Computed values

monoclinic hafnia in #14, complex formed by S replacing O and Ba replacing Hf, charge 0, on the O site with 3 Hf at 2.04 to 2.14 Å, atom: S with 1 O at 1.68 Å, 5 Hf at 2.42 to 3.24 Å and 1 Ba at 2.74 Å, part of the defect by PBEsol ΔSCF on r2SCAN geometries (remark: such values missed their lab check, which had only other elements) -> core-level S 2p binding-energy shift (relative to S on O's site at charge 0) 2.63 eV
Cu(111) without adsorbates, one impact of a neutral 25 eV Xe atom, perpendicular incidence, nominal impact point 0.1 Å from the topmost Cu, incidence axis 0.10 Å from Cu in the top layer and 1.36 Å from Cu 2.1 Å below that layer, Ts = 0 K, evaluated at the projectile's force maximum by RPBE on r2SCAN geometries (remark: not checked against measurements; one trajectory, not a mean) -> potential energy (relative to the slab at rest and the projectile far away) 10.57 eV
GaMe3 adsorbed on Ge(111), with one H on each top Ge atom, molecular adsorption, coverage 0.80 nm⁻² by ωB97M-V//r2SCAN+rVV10 (remark: not checked against measurements) -> adsorption energy (negative if bound) -0.41 eV
SiH(CH3)3* → Si(CH3)3* + H* step on the (0001) facet of Ru precovered with 1.3 hfac per nm², 1.59 nm² cell, hfac: hexafluoroacetylacetonate by harmonic transition-state theory on rev-vdW-DF2 (remark: this method missed its lab check on clean surfaces' barriers; an adsorbed state may be short-lived; it may split as it lands; no saddle was found on the path; may be too fast, as any rise to the separated fragments isn't counted) -> log10 of the forward rate constant in s⁻¹ (200 °C) 12.8, log10 of the forward rate constant in s⁻¹ (300 °C) 12.9, log10 of the forward rate constant in s⁻¹ (400 °C) 12.9
otherwise unpassivated InP(110) surface, reaction CH3* + H* → CH4(g) (recombinative desorption) at two top atoms that face each other across a trough (In-CH3 and P-H), A = 1.47 nm² per surface cell by transition-state theory on rev-vdW-DF2//r2SCAN+rVV10 (remark: r2SCAN+rVV10 missed its lab check on barriers) -> log10 of the rate constant of crossing the barrier in s⁻¹ (400 °C) 5.0, log10 of the rate constant of crossing the barrier in s⁻¹ (550 °C) 6.3, log10 of the rate constant of crossing the barrier in s⁻¹ (700 °C) 7.2
Ta at the coincidence interface of Cu(111) with O-terminated α-quartz SiO2(0001), one solute atom per 0.66 nm², matched at 4:1 surface cells, rotated by 0°, SiO2 strained by 2.8% and 2.8% by r2SCAN (remark: this method missed its lab check; an idealized interface, with no sites tried inside the SiO2; may depend strongly on the coverage; the conductor would break within itself first; the bare oxygen-rich face may have a lower form) -> Rice-Wang change in the work of separation per solute atom (negative if embrittling) (solute on the Cu fracture surface) 2.08 eV, change in the work of separation per area (solute on the Cu fracture surface) 0.50 J/m²
layered hexagonal AlN alloyed with Zn and Ti (16.7% and 16.7% of the cation sublattice, respectively), flat layers imposed, Al32Zn8Ti8N48 SQS supercell, one configuration, coherent with wurtzite (0001) at 0% biaxial strain by r2SCAN+rVV10 (remark: not checked against measurements) -> energy relative to the wurtzite film 327.9 meV per formula unit
reaction Sc(acac)3* → Sc(acac)2* + acac* on Al/Sc-terminated Al3Sc(111) precovered with 1.5 acac per nm², 2.03 nm² cell, acac: acetylacetonate by harmonic transition-state theory on r2SCAN+rVV10//rev-vdW-DF2 (remark: the same calculation in rev-vdW-DF2 missed its lab check on clean surfaces' barriers; the saddle has no imaginary mode on a rigid slab; DFT didn't follow the whole path; may be too fast, as any rise to the separated fragments isn't counted) -> log10 of the forward rate constant in s⁻¹ (200 °C) -0.9, log10 of the forward rate constant in s⁻¹ (300 °C) 1.5, log10 of the forward rate constant in s⁻¹ (400 °C) 3.2, log10 of the reaction probability per collision from the gas (300 °C, if the layer doesn't block it) -0.1
RuAl(110)/Pca2_1-Hf0.5Zr0.5O2(001)/RuAl(110) heterostructure under short-circuit boundary conditions, 8 cation planes, ordered alloy, strained CsCl-type RuAl (film lattice), abrupt monodomain, P vs cubic fluorite, +1/2 F per outermost cation at the top interface, P away from the top interface by r2SCAN+rVV10 (remark: not checked against measurements) -> out-of-plane electric field in the film (negative if it opposes the polarization) 1.1 MV/cm
amorphous In-Ga-Zn-O (In:Ga:Zn = 1:2:1), Ga atom (bonded to 4 O; 3.56 Å from the defect) at interstitial H (charge -1; as H on metal; nearest metals Ga at 1.7 Å, In at 2.1 Å, Zn at 3.5 Å, Ga at 3.6 Å and Ga at 3.8 Å) by HSE06 on r2SCAN geometries (remark: such values missed their lab check; a learned potential made the glass; usually not the lowest form at this charge; includes a lasting rearrangement of the glass) -> quadrupole coupling C_Q of ⁷¹Ga 28.2 MHz
NaCl-type AlN with silicon substituting for 8.33% of the cations and carbon for 8.33% of the anions, cell and ions relaxed to zero stress, single Al44Si4C4N44 SQS cell by HSE06 on r2SCAN+rVV10 geometries (remark: the same calculation in r2SCAN+rVV10 missed its lab check) -> energy relative to the wurtzite phase 385.7 meV per formula unit
hydrogen loss from adsorbed CH3OH (CH3OH* → CH3O* + H*) on the Ir(211) slab carrying 1.6 preadsorbed C5H4Me groups per nm², in-plane cell area 1.82 nm² by r2SCAN+rVV10//rev-vdW-DF2 (remark: not checked against measurements) -> reaction energy (each species adsorbed separately) -0.86 eV
H at an O vacancy site in amorphous Sn Zn oxide with Sn and Zn in the atomic ratio 2:1 by HSE06 (relaxed in HSE06) (remark: a learned potential made the glass; not checked against measurements) -> standard deviation over sites of the reaction energy per H of filling the vacancy from H2 gas (charge 0 when empty and +1 when filled, Fermi level at the conduction band minimum) 0.49 eV, standard deviation over sites of the reaction energy per H of filling the vacancy from H2 gas (charge +2 when empty and +1 when filled, Fermi level at the conduction band minimum) 0.41 eV
non-crystalline In-Ga oxide of metal composition In:Ga = 1:2, Ga atom (bonded to 5 O; 3.30 Å from the defect) at an O vacancy (charge +2; the missing O was bonded to 3 Ga; nearest metals Ga at 2.1 Å, Ga at 2.4 Å, Ga at 2.5 Å, In at 3.2 Å and Ga at 3.3 Å) by r2SCAN (remark: not checked against measurements; a learned potential made the glass; without the cell's charged background, about 0.2 eV higher per unit of positive charge; with the core hole its sign may differ) -> initial-state Ga 1s binding-energy shift (relative to its element's mean in the defect-free film) -0.19 eV, initial-state Ga 1s binding-energy shift (relative to the same atom without the defect) 0.08 eV
cubic boron nitride in #216, complex formed by a vacancy on the N sublattice and Si replacing B, charge -1, spin 1/2, about C1 symmetry, nucleus: B with 3 N at 1.54 to 1.61 Å and 1 Si at 2.02 Å, 2.7 Å from the atom with the most spin by HSE06 (remark: in a test radical the isotropic part was over 25% off the all-electron value) -> principal ¹¹B hyperfine value (smallest in size) 46.7 MHz, principal ¹¹B hyperfine value (middle in size) 47.8 MHz, principal ¹¹B hyperfine value (largest in size) 70.2 MHz, core-polarization part of the isotropic ¹¹B hyperfine coupling -7.08 MHz
uncovered (111) face of palladium, Hf atom (bonded to 3 N and 5 C) of intact adsorbed HfCp(NMe2)3, at a coverage of 0.95/nm² by PBEsol ΔSCF on r2SCAN+rVV10 geometries (remark: not checked against measurements; less sure for a transition metal in a compound) -> core-level Hf 4f7/2 binding-energy shift (relative to Hf bonded to 3 N and 5 C in gaseous HfCp(NMe2)3, after adding the adsorbate-free surface's work function) 0.97 eV